Computed values

HSE06 on r2SCAN geometries predicts that the O atom (of those within 4 Å) whose 1s level changes most at an O vacancy holding two H (charge 0) in Ga-Zn-O in the amorphous phase (Ga:Zn at. ratio 5:1) (remark: such values missed their lab check; a learned potential made the glass; some sites include a lasting rearrangement of the glass) has a mean magnitude of the ¹⁷O quadrupolar coupling constant C_Q over 8 sites of 5.67 MHz, a lowest absolute value of C_Q(¹⁷O) across 8 sites of 4.11 MHz, an upper end of the range of ¹⁷O C_Q magnitudes across 8 sites of 7.35 MHz and a 1σ dispersion in the magnitude of C_Q (e²qQ/h) for ¹⁷O over 8 sites of 0.92 MHz.

LAK on r2SCAN geometries predicts that the O atom (of those within 4 Å) whose 1s level changes most at interstitial H (charge -1) in Ga-Zn-O in the amorphous phase (Ga:Zn at. ratio 1:2) (remark: such values missed their lab check; a learned potential made the glass; some sites include a lasting rearrangement of the glass; most sites probably have a lower form) has a ¹⁷O NMR quadrupolar coupling magnitude abs(C_Q), averaged over the 6 sites with 1 O–Ga and 3 O–Zn bonds each of 2.83 MHz and a size of the quadrupole coupling C_Q of ¹⁷O, mean over the 5 sites where it's bonded to 4 Zn of 2.60 MHz.

r2SCAN meta-GGA gives the O atom (of those within 4 Å) whose 1s level changes most at an O vacancy holding one H (charge -1; with two electrons trapped on metals) in non-crystalline In–Ga–Zn oxide with [In]:[Ga]:[Zn] = 4:2:3 (remark: such values missed their lab check; a learned potential made the glass; most sites may ionize in a larger cell; some sites include a lasting rearrangement of the glass; most sites are probably less stable than at charge +1) a ⟨abs(C_Q)⟩ of ¹⁷O over 3 sites bonded to 1 In, 1 Ga and 1 Zn of 4.83 MHz.

LAK on r2SCAN geometries gives the O atom (of those within 4 Å) whose 1s level changes most at an O vacancy holding one H (charge +1) in amorphous Ga2O3 (remark: such values missed their lab check; a learned potential made the glass; some sites include a lasting rearrangement of the glass) a mean magnitude of the ¹⁷O quadrupolar coupling constant C_Q over 24 sites of 5.34 MHz, a lowest absolute value of C_Q(¹⁷O) across 24 sites of 2.31 MHz, an upper end of the range of ¹⁷O C_Q magnitudes across 24 sites of 7.01 MHz and a 1σ dispersion in the magnitude of C_Q (e²qQ/h) for ¹⁷O over 24 sites of 1.00 MHz.

LAK on r2SCAN geometries gives the O atom (of those within 4 Å) whose 1s level changes most at an O vacancy holding one H (charge -1; with two electrons trapped on metals) in amorphous form of InGaZnO₄ (remark: such values missed their lab check; a learned potential made the glass; most sites may ionize in a larger cell; some sites aren't minima in HSE06; some sites include a lasting rearrangement of the glass; most sites are probably less stable than at charge +1) a ¹⁷O NMR quadrupolar coupling magnitude abs(C_Q), averaged over the 9 sites with 2 O–In and 1 O–Ga bonds each of 4.07 MHz, a ⟨abs(C_Q)⟩ of ¹⁷O over 7 sites bonded to 2 In, 1 Ga and 1 Zn of 2.72 MHz, a ¹⁷O NMR quadrupolar coupling magnitude abs(C_Q), averaged over the 4 sites with 2 O–In and 2 O–Zn bonds each of 3.08 MHz, a ⟨abs(C_Q)⟩ of ¹⁷O over 7 sites bonded to 1 In, 1 Ga and 1 Zn of 4.70 MHz, a ⟨abs(C_Q)⟩ of ¹⁷O over 5 sites bonded to 1 In, 1 Ga and 2 Zn of 2.36 MHz and a ¹⁷O NMR quadrupolar coupling magnitude abs(C_Q), averaged over the 6 sites with 1 O–In and 3 O–Zn bonds each of 2.88 MHz.

HSE06 on r2SCAN geometries predicts that the O atom (of those within 4 Å) whose 1s level changes most at interstitial H (charge -1) in In-Ga-O in the amorphous phase (In:Ga at. ratio 1:5) (remark: such values missed their lab check; a learned potential made the glass; some sites include a lasting rearrangement of the glass; most sites probably have a lower form) has a ¹⁷O NMR quadrupolar coupling magnitude abs(C_Q), averaged over the 8 sites with 1 O–In and 2 O–Ga bonds each of 5.85 MHz and a ¹⁷O NMR quadrupolar coupling magnitude abs(C_Q), averaged over the 5 sites with 1 O–In and 3 O–Ga bonds each of 2.95 MHz.

r2SCAN meta-GGA predicts that the O atom (of those within 4 Å) whose 1s level changes most at an O vacancy (charge 0) in amorphous In-Ga oxide (In:Ga = 1:2) (remark: such values missed their lab check; a learned potential made the glass; some sites may ionize in a larger cell; some sites include a lasting rearrangement of the glass) has a mean magnitude of the ¹⁷O quadrupolar coupling constant C_Q over 33 sites of 4.67 MHz, a lowest absolute value of C_Q(¹⁷O) across 33 sites of 1.71 MHz, an upper end of the range of ¹⁷O C_Q magnitudes across 33 sites of 7.39 MHz, a 1σ dispersion in the magnitude of C_Q (e²qQ/h) for ¹⁷O over 33 sites of 1.32 MHz, a size of the quadrupole coupling C_Q of ¹⁷O, mean over the 4 sites where it's bonded to 3 Ga of 5.51 MHz and a ¹⁷O NMR quadrupolar coupling magnitude abs(C_Q), averaged over the 9 sites with 2 O–In and 1 O–Ga bonds each of 4.51 MHz.